Within r2SCAN+rVV10, CoI6Pb2 in C2/m is found to have a lowest optical phonon frequency at Γ (imaginary shown as negative) of 12.95 1/cm.

CrTa7 in Cmmm was studied in SevenNet-l3i5 (machine-learned potential), where its lowest optical phonon frequency at Γ (imaginary shown as negative) equals 55.75 1/cm.

Within HSE06, Cd2O6SbY in R3 is found to have a lowest optical phonon frequency at Γ (imaginary shown as negative) of 88.42 1/cm.

Within SevenNet-0+D3(BJ) (machine-learned potential), Cl2SeZn2 in P-3m1 is found to have a lowest optical phonon frequency at Γ (imaginary shown as negative) of 56.03 1/cm.

LaZnPO in R-3m was studied in r2SCAN, where its lowest optical phonon frequency at Γ (imaginary shown as negative) equals 73.20 1/cm, its average κ_L at 300 K equals 9.167 W m-1 K-1, its lattice contribution to the thermal conductivity normal to the c axis at 300 K equals 10.63 W m-1 K-1, its lattice thermal conductivity in the c direction at 300 K equals 6.247 W m-1 K-1 and its mean κ_lat of the monoisotopic crystal at T = 300 K equals 9.351 W m-1 K-1.

AlCa2NO2 in Cmc21 was studied in r2SCAN+D3(BJ), where its lowest optical phonon frequency at Γ (imaginary shown as negative) equals 101.4 1/cm, its average high-frequency dielectric constant equals 3.594 and its static refractive index n(0) averaged over directions equals 1.896.

Cd2Te5Zn3 in I-4m2 (+2.4% shear strain between [100] and [001]) was studied in HSE06, where its lowest optical phonon frequency at Γ (imaginary shown as negative) equals 33.91 1/cm.

chalcopyrite AgInSe2 in I-42d (-1.5% uniaxial strain along [110]) was studied in PBEsol, where its lowest optical phonon frequency at Γ (imaginary shown as negative) equals 25.54 1/cm.

CuLaSc2 in P4mm (on the lattice of LaY2Cu) was studied in SevenNet-l3i5 (machine-learned potential), where its lowest optical phonon frequency at Γ (imaginary shown as negative) equals 51.36 1/cm.

SrAu5Zn in I-4m2 was studied in PBEsol, where its lowest optical phonon frequency at Γ (imaginary shown as negative) equals 29.40 1/cm, its ρ_ph(300 K) in the ab plane equals 21.88 micro-ohm cm, its c-axis electron-phonon resistivity at 300 K equals 32.40 micro-ohm cm, its EPC constant λ equals 0.476 and its average distance an electron travels between collisions at 300 K equals 7.298 nm.

Within r2SCAN, AlAsGa3Sb3 in P3m1 (-2% uniaxial strain along [11-20]) is found to have a lowest optical phonon frequency at Γ (imaginary shown as negative) of 39.71 1/cm.

Within PBEsol, BaMgN2Rh2 in P4/mmm is found to have a lowest optical phonon frequency at Γ (imaginary shown as negative) of -102.7 1/cm.

Within optB88-vdW, Co2CuNb in Fm-3m is found to have a lowest optical phonon frequency at Γ (imaginary shown as negative) of 200.7 1/cm.

Within r2SCAN, Pd5Ta in Cmmm is found to have a lowest optical phonon frequency at Γ (imaginary shown as negative) of 100.0 1/cm.

GeMg2O6Sn in C2/m was studied in SevenNet-l3i5 (machine-learned potential), where its lowest optical phonon frequency at Γ (imaginary shown as negative) equals 72.57 1/cm.

Within SevenNet-l3i5 (machine-learned potential), Mn3Nb2Ti in P4/mmm (+1% uniaxial strain along [100], other dimensions held) is found to have a lowest optical phonon frequency at Γ (imaginary shown as negative) of 78.53 1/cm.